In2Se (P-3m1) (on the lattice of In2Te) was studied in DFT (PBEsol) (remark: doubtful), where its Fermi-surface average of v$_F$ equals 6.739 10⁵ m/s.
Within r²SCAN+D3(BJ)-ATM, CsPtO6I (P312) is found to have a V/N of 18 Å³/atom.
Within DFT (PBEsol), O$_6$Ra$_2$SbY (Immm, orthorhombic) (constrained to the Ra$_2$YBiO$_6$ lattice) is found to have a mean nearest-neighbour (NN) spacing of 2.267 Å and a mean Sb-site bond distance (CN = 6) of 2.040 Å.
Within rVV10, ZnCN2 (R-3m) (remark: doubtful: it includes the strain energy of another functional's geometry) is found to have an E$_f$ of -0.1 eV atom⁻¹.